| compound | space group | functional | result |
|---|---|---|---|
| RuSi | C2/m | r2SCAN meta-GGA | ruthenium 4d density of states at the Fermi energy per eV per ruthenium atom 0.67; silicon 3p density of states at the Fermi energy per eV per silicon atom 0.13 |
| Y3ZnSi3 | Imm2 | r2SCAN meta-GGA | minimum zinc–silicon bond distance d_min 2.34 Å; Si–Si nearest-neighbor distance 2.42 Å; minimum yttrium–silicon bond distance d_min 2.96 Å |
| VWF6 | R-3 | r2SCAN+U | modulus of elasticity in shear 21.1 GPa; E 50.0 GPa; Poisson's ratio (μ) 0.19; mass per unit volume 5.32 g cm⁻³; bulk modulus (K) 22.5 GPa; universal anisotropy index A^U 5.3 |
| Ca2LaSnO | P4/mmm | r2SCAN meta-GGA | spectral reflectance R(λ) at 450 nm 42 %; spectral reflectance R(λ) at 550 nm 39 %; spectral reflectance R(λ) at 633 nm 34 %; spectral reflectance R(λ) at 650 nm 32 % |
| K3NaPo2 | Ibam | r2SCAN+rVV10 | atomic volume 40.2 Å³ per atom |
| Hf2TaSe6 | C2/m | r2SCAN+rVV10 | atomic volume 24.6 Å³ per atom |
| U2RhSi3 | P6/mmm | r2SCAN meta-GGA | uranium 6d density of states at the Fermi energy per eV per uranium atom 0.41; uranium 5f density of states at the Fermi energy per eV per uranium atom 1.80; rhodium 4d density of states at the Fermi energy per eV per rhodium atom 0.43; silicon 3p density of states at the Fermi energy per eV per silicon atom 0.14 |
| NbFe4Si2 | P4_2/mnm | r2SCAN meta-GGA | spectral reflectance R(λ) at 450 nm 53 %; spectral reflectance R(λ) at 550 nm 57 %; spectral reflectance R(λ) at 633 nm 55 %; spectral reflectance R(λ) at 650 nm 55 % |
| K3CdF6 | P21/c | r2SCAN meta-GGA | plasma energy ħω_p 0.63 eV; r.m.s. Fermi speed 0.47 ×10⁵ m/s; λ × ρ0 61.0 ×10⁻¹⁶ Ω m²; minimum plasma frequency 0.49 eV; highest plasma frequency ωp in any direction 0.72 eV; best-axis ρλ 49.5 ×10⁻¹⁶ Ω m² |
| In2Te2Se | Cc | r2SCAN+rVV10 | effective mass of holes in the b direction 0.39 m_e; hole eff. mass (19° from c) 0.69 m_e; hole effective mass at 19° from the normal to the bc plane 2.1 m_e |
| C2H6O2S | Cmcm | HSE06 hybrid DFT | calculated smallest direct gap 7.99 eV; bandgap calculated with spin–orbit coupling (SOC) 7.99 eV |
| NpBr6Cl | C2/m | r2SCAN+rVV10 | effective mass of holes in the c direction 1.6 m_e; effective mass of holes in the b direction 32 m_e; effective hole mass mh along the reciprocal axis a* 42 m_e |
| La8Co2N | C2/m | r2SCAN meta-GGA | Fermi-level density of states 0.87 per eV per atom |
| CsRb2InAs2 | Ibam | r2SCAN+rVV10 | average QTAIM atomic volume of Cs 39.5 Å3; average QTAIM atomic volume of Rb 33.3 Å3; average QTAIM atomic volume of In 22.7 Å3; average QTAIM atomic volume of As 46.9 Å3 |
| SrCa4Pt2 | P2_1/m | r2SCAN meta-GGA | strontium 4d density of states at the Fermi energy per eV per strontium atom 0.43; calcium 3d density of states at the Fermi energy per eV per calcium atom 0.30; platinum 5d density of states at the Fermi energy per eV per platinum atom 0.077 |
| Mg4PdIn3 | P4/mmm | r2SCAN meta-GGA | principal component of the electric field gradient at the palladium site 3.77 ×10²¹ V/m²; ηQ(Pd) 0.00; magnitude of CQ(Pd) 60.2 MHz; max. NQR freq. (Pd) 18.1 MHz |